Calculated properties

We ran r2SCAN meta-GGA on the Sb_Ir defect in Al2CuIr [Cmme] (1 in 8) (remark: doubtful: two programs disagree under PBEsol) and found that its substitution energy is 6.7 eV.
When the La_Sr defect in CuSrAs [I41md] (1 in 10) is calculated with DFT (PBEsol), the substitution energy is -0.5 eV.
We ran MS-B86bl on Zn substituting for Ga in Cu2Ga2SeTe3 [C2] (1 in 8) (remark: doubtful: it includes the strain energy of another functional's geometry) and found that its substitution energy is 0.1 eV.
When the Cu_Au defect in AgAuCa2 [Fm-3m] (1 in 8) is calculated with DFT (PBEsol), the substitution energy is 1.6 eV.
We ran r2SCAN+D3(BJ) on the Cd_In defect (site 2 of 2) in ordered In0.375Ga0.625Sb [P-4m2] (1 in 6) (remark: doubtful) and found that its substitution energy is 0.5 eV.
We ran DFT-LDA on the Ag_In defect in NaCl-type InAs (1 in 16) (remark: doubtful: it includes the strain energy of another functional's geometry) and found that its substitution energy is 0.9 eV.
When Sr substituting for K (9-fold site) in KInBr3 [P-3] (1 in 8) is calculated with HSE06 hybrid DFT, the substitution energy is -0.7 eV.
When the Au_Ag defect in TaAgCl6 [R-3] (1 in 4) is calculated with HSE06 hybrid DFT (remark: doubtful: it includes the strain energy of another functional's geometry), the substitution energy is 1.5 eV.
We ran r2SCAN+SOC on the In_Cd defect in stannite-type CdCu2GeTe4 (1 in 5) (remark: doubtful: it includes the strain energy of another functional's geometry) and found that its substitution energy is 0.3 eV.
We ran HSE06 hybrid DFT on N substituting for O (next to 2 Zr) in Pb2ZrTiO6 [Cm] (1 in 18) and found that its substitution energy is 5.2 eV.
When the Sb_Bi defect (site 1 of 2) in Bi2Ba2O7 [Imma] (1 in 8) is calculated with DFT (PBEsol), the substitution energy is -2.0 eV.
We ran MACE-MPA-0 (machine-learned potential) on the Ge_P defect (site 3 of 10) in SrSi7P10 [P1] (1 in 20) and found that its substitution energy is 0.8 eV.
We ran r2SCAN+rVV10 on the N_S defect in MoSTe [Pnma] (1 in 8) and found that its substitution energy is 1.6 eV.
When the Zr_Sc defect in In4Sc4Y5 [P-1] (1 in 8) is calculated with HSE06 hybrid DFT (remark: doubtful: it includes the strain energy of another functional's geometry), the substitution energy is 0.3 eV.
When the Lu_In defect (site 1 of 3) in In2Pt3 [P63/mmc] (1 in 16) is calculated with DFT (PBEsol), the substitution energy is -1.6 eV.
We ran r2SCAN+SOC on the Pt_Au defect (site 4 of 7) in Cu3Au13 [Amm2] (1 in 26) (remark: doubtful: it includes the strain energy of another functional's geometry) and found that its substitution energy is 0.1 eV.
When the Sn_Bi defect in Bi2ZnBa2 [C2/c] (1 in 12) is calculated with PET-MAD-S 1.6 (machine-learned potential), the substitution energy is 1.0 eV.
When the P_N defect (site 1 of 6) in AlInSc4N6 [P3m1] (1 in 24) is calculated with OFR2 (remark: doubtful: it includes the strain energy of another functional's geometry), the substitution energy is 3.9 eV.
We ran r2SCAN+D3(BJ) on Hg substituting for Ga in Ga2S2Se [I41md] (1 in 12) (remark: doubtful: it includes the strain energy of another functional's geometry) and found that its substitution energy is 2.6 eV.
We ran DFT (PBEsol) on the Mn_Mg defect in Cu2Mg [P63/mmc] (1 in 12) and found that its substitution energy is 1.2 eV.
When the P_Se defect (site 2 of 2) in ordered ZnS0.25Se0.75 [I-42m] (1 in 12) is calculated with DFT (PBEsol), the substitution energy is 1.9 eV.
When Fe substituting for Cu in lautite (CuAsS) [Pnma] (1 in 8) is calculated with MACE-MPA-0 (machine-learned potential), the substitution energy is 0.6 eV.
When the Ta_Hf defect in InMn4Hf [F-43m] (1 in 4) is calculated with r2SCAN meta-GGA, the substitution energy is 0.8 eV.
We ran GAM on the Sn_Al defect in Al2Ni6Y3 [Im-3m] (1 in 8) and found that its substitution energy is 0.2 eV.
We ran PET-OMAD-S (machine-learned potential) on the Zr_Ti defect (next to 3 Se and 3 Te) in Pd3Ti2Te8Se2 [P3m1] (1 in 6) (remark: doubtful: it includes the strain energy of another functional's geometry) and found that its substitution energy is -0.7 eV.
We ran optPBE-vdW on the As_Sn defect in GeSi3C3Sn [Pm] (1 in 4) (remark: doubtful: it includes the strain energy of another functional's geometry) and found that its substitution energy is 0.7 eV.
When the Sb_Si defect (site 1 of 2) in Ti2Si3 [Fmmm] (1 in 18) is calculated with HSE06 hybrid DFT, the substitution energy is 0.6 eV.
When the Sn_Al defect (8-fold site) in Al3Pd5 [Pbam] (1 in 12) is calculated with r2SCAN meta-GGA, the substitution energy is 1.5 eV.
When the Sb_Ir defect in IrLaSiN [P4/nmm] (1 in 8) is calculated with HSE06 hybrid DFT, the substitution energy is 4.1 eV.
We ran r2SCAN-L on the Ga_Al defect (site 2 of 3) in Al4Pd3PtLa2 [P-4m2] (1 in 16) (remark: doubtful: it includes the strain energy of another functional's geometry) and found that its substitution energy is 0.1 eV.
We ran DFT (PBEsol) on the Ge_In defect (site 1 of 2) in In3PdPt12 [P4/mmm] (1 in 6) and found that its substitution energy is 0.5 eV.
When the Ge_Al defect in AlRu4Sc2Mg [P4/mmm] (1 in 4) is calculated with DFT (PBEsol), the substitution energy is 0.0 eV.